DFT results

With r²SCAN+rVV10, we obtain for PtLa2BaTe5 [P4/mbm] an E_f of -1.50 eV/atom.
Calculations on MnBeRbS3 [Cmcm] with r2SCAN meta-GGA yield an E_f of -1.18 eV/atom.
Calculations on NpSc5N6 [C2/m] with r2SCAN meta-GGA yield an E_f of -2.04 eV/atom.
With r²SCAN+rVV10, we obtain for Ce4PAt5 [C2/m] an E_f of -1.37 eV/atom.
With r²SCAN+rVV10, we obtain for CdMgBaCl6 [P-31c] an E_f of -2.19 eV/atom.
Calculations on RbVS2O8 [P-3] with r²SCAN+U yield an E_f of -1.98 eV/atom.
With r2SCAN meta-GGA, we obtain for Co12Sc2As7 [P-6] an E_f of -0.35 eV/atom.
Calculations on AgLi [I41/amd] with r2SCAN meta-GGA yield an E_f of -0.15 eV/atom.
Calculations on Al2RhTi3N [Fd-3m] with r2SCAN meta-GGA yield an E_f of -1.15 eV/atom.
With r²SCAN+rVV10, we obtain for Sr6Ge2NS [P21/c] an E_f of -1.01 eV/atom.
With r2SCAN meta-GGA, we obtain for Hf2CuZn [Fm-3m] an E_f of -0.14 eV/atom.
Calculations on HfNbInC [P-3m1] with r2SCAN meta-GGA yield an E_f of -0.67 eV/atom.
With r2SCAN meta-GGA, we obtain for IrCa2Na2O6 [C2/m] an E_f of -1.98 eV/atom.
Calculations on ZnVCe2As2O2 [P-4m2] with r2SCAN meta-GGA yield an E_f of -2.02 eV/atom.
With r2SCAN meta-GGA, we obtain for Cu2PdBa [R3m] an E_f of -0.23 eV/atom.
With r²SCAN+rVV10, we obtain for PbCuSO6H2 [P21/m] an E_f of -1.32 eV/atom.
Calculations on Na3PoF [Pm-3m] with r2SCAN meta-GGA yield an E_f of -1.76 eV/atom.
With r2SCAN meta-GGA, we obtain for ScPt2In2 [Pmmn] an E_f of -0.89 eV/atom.
With r²SCAN+rVV10, we obtain for PuEr3Rb3S8 [R-3m] an E_f of -2.10 eV/atom.
Calculations on PdLaSbH [P3m1] with r2SCAN meta-GGA yield an E_f of -0.99 eV/atom.
With r2SCAN meta-GGA, we obtain for Sr3Ir2In3 [C2/m] an E_f of -0.46 eV/atom.
Calculations on RuSc6As2 [P-62m] with r2SCAN meta-GGA yield an E_f of -0.89 eV/atom.
With r²SCAN+rVV10, we obtain for AuCs4IBr2 [P2/m] an E_f of -1.49 eV/atom.
With r2SCAN meta-GGA, we obtain for CuPtF6 [Cc] an E_f of -1.65 eV/atom.
Calculations on Al2FeZr [P21/m] with r2SCAN meta-GGA yield an E_f of -0.38 eV/atom.
Calculations on MgCa5Se6 [C2/m] with r²SCAN+rVV10 yield an E_f of -2.17 eV/atom.
Calculations on TiK3F6 [P-1] with r²SCAN+U yield an E_f of -3.35 eV/atom.
With r²SCAN+rVV10, we obtain for (C6H8N2)(C6I2F4) [P-1] an E_f of -0.26 eV/atom.
Calculations on Zn2AgMg [I-4m2] with r2SCAN meta-GGA yield an E_f of -0.07 eV/atom.
Calculations on Ca2Rh3Ge [R-3m] with r2SCAN meta-GGA yield an E_f of -0.68 eV/atom.
With r²SCAN+rVV10, we obtain for C9H20O4S2 [P-1] an E_f of -0.36 eV/atom.
With r2SCAN meta-GGA, we obtain for GaZnLa4N [Cmcm] an E_f of -0.72 eV/atom.